Computed values

r2SCAN ΔSCF on r2SCAN+rVV10 geometries gives an I atom (bonded to 3 Ru of the surface; one of 3 alike) of reacted TiI4 (split into ITi (on O and Ru) and 3 × I (on Ru)) on Ru(0001), with a quarter layer of O in hcp hollows (2×2) (coverage 0.99 per nm²) (remark: not checked against measurements; other products may be lower) a core-level I 3d5/2 binding-energy shift (relative to I bonded to Ti in gaseous titanium tetraiodide, after adding the adsorbate-free surface's work function) of -1.28 eV, an initial-state part of the I 3d5/2 shift (relative to I bonded to Ti in gaseous titanium tetraiodide, after adding the adsorbate-free surface's work function) of 1.17 eV and a final-state (screening) part of the I 3d5/2 shift (relative to I bonded to Ti in gaseous titanium tetraiodide, after adding the adsorbate-free surface's work function) of -2.45 eV. r2SCAN ΔSCF on r2SCAN+rVV10 geometries predicts that an I atom (bonded to Si, and to Ru of the surface; one of 2 alike) of intact adsorbed SiH2I2 on clean (110) surface of RuAl (surface concentration Γ = 1.00 nm⁻²) (remark: not checked against measurements; at best metastable, as a reacted form is lower) has an I 3d5/2 BE shift (after adding the work function of the surface without adsorbates, reference: I attached to Si in SiH₂I₂ vapor) of -1.17 eV, a ΔBE_initial(I 3d5/2) vs. I bonded to Si in SiH₂I₂(g), with Φ of the adsorbate-free surface added of 1.48 eV and a screening term in ΔEB(I 3d5/2) relative to Si-bound I in SiH₂I₂(g), with the adsorbate-free work function φ added to the Fermi-referenced EB of -2.65 eV. HSE06 ΔSCF on r2SCAN+rVV10 geometries predicts that an I atom (no bond to the surface; accepting 3 H bonds from O) of reacted HI (split into I (with no bond to the surface) and H (on O)) on hydroxylated α-Al2O3(0001), with 15.3 bridging OH per nm² (coverage 0.73 per nm²) (remark: not checked against measurements; other products may be lower) has an I 3d5/2 binding energy minus that of I bonded to H in gaseous HI of -4.95 eV. HSE06 ΔSCF on r2SCAN+rVV10 geometries gives an I atom (bonded to Si) of intact adsorbed SiH2I2 on bare (100)-oriented silicon surface with asymmetric dimers in a primitive (2×2) pattern (surface concentration Γ = 0.85 nm⁻²) (remark: not checked against measurements; at best metastable, as a reacted form is lower) an I 3d5/2 binding energy minus that of I bonded to Si in gaseous SiH₂I₂ of -1.01 eV.